{"formula": "NiPt2Au9", "sg": "C2/m", "case": "+3% biaxial strain in the (001) plane", "xc": "r²SCAN", "cell volume per atom [Å³/atom]": 16.9}
{"formula": "indium disilicate", "sg": "C2/m", "xc": "HSE", "computed electronic band gap [eV]": 4.74}
{"formula": "K2HfH6", "sg": "P-62m", "xc": "PET-MAD-S 1.6 (machine-learned potential)", "cell volume per atom [Å³/atom]": 12.3}
{"formula": "NaSnAs", "sg": "P63mc", "xc": "rev-vdW-DF2", "minimum optical phonon frequency ω_min at the Γ point (imaginary modes negative) [cm^-1]": 33.47, "orientation-averaged phonon thermal conductivity at 300 K [W/m-K]": 1.654, "300 K lattice thermal conductivity (LTC) transverse to the c axis [W/m-K]": 1.989, "lattice thermal conductivity in the c direction at 300 K [W/m-K]": 0.983, "orientation-averaged phonon thermal conductivity at 300 K for isotopically pure material [W/m-K]": 1.668}
{"formula": "MoCr7", "sg": "I4/mmm", "xc": "r²SCAN+rVV10", "D(E) averaged from about 0.2 eV below to about 0.2 eV above E_F [states/eV per atom]": 0.612}
{"formula": "cubic tungsten(VI) oxide", "xc": "DFT-LDA", "remark": "without LO-TO splitting", "highest Γ-point phonon frequency [cm^-1]": 603}
{"formula": "FrCsAgInCl6", "sg": "F-43m", "xc": "GGA-PBEsol", "remark": "without LO-TO splitting", "highest Γ-point phonon frequency [cm^-1]": 272}
{"formula": "alpha-yttrium dicarbide", "case": "under uniaxial strain of +1% in the [110] direction", "xc": "CHGNet 0.3.0 (machine-learned potential)", "remark": "without LO-TO splitting", "highest Γ-point phonon frequency [cm^-1]": 1642}
{"formula": "K2NiF4-type Ca2SiO4", "sg": "I4/mmm", "xc": "PBEsol+D3(BJ)", "computed electronic band gap [eV]": 4.24}
{"formula": "H3OCl", "sg": "R3m", "xc": "DD-RSH-CAM", "computed electronic band gap [eV]": 9.31}
{"formula": "HgPb2ZnTe4", "sg": "C2/m", "case": "using the HgSn2ZnTe4 cell parameters", "xc": "GGA-PBEsol", "D(E) averaged from about 0.2 eV below to about 0.2 eV above E_F [states/eV per atom]": 0.317}
{"formula": "CsNa2LaCl6", "sg": "R3", "xc": "SCAN+rVV10", "computed lowest direct bandgap [eV]": 5.133}
{"formula": "GaCl", "sg": "C2/m", "xc": "rVV10", "remark": "without LO-TO splitting", "highest Γ-point phonon frequency [cm^-1]": 291}
{"formula": "CaAu2AgZn2", "sg": "P-3m1", "xc": "r²SCAN+SOC", "D(E) averaged from about 0.2 eV below to about 0.2 eV above E_F [states/eV per atom]": 0.332}
{"formula": "TiAlNb2O8", "sg": "C222", "xc": "r²SCAN", "enthalpy of formation [eV per atom]": -3.02}
{"formula": "Zr2AgCu", "sg": "P4mm", "xc": "EAM (force field)", "remark": "without LO-TO splitting", "highest Γ-point phonon frequency [cm^-1]": 202}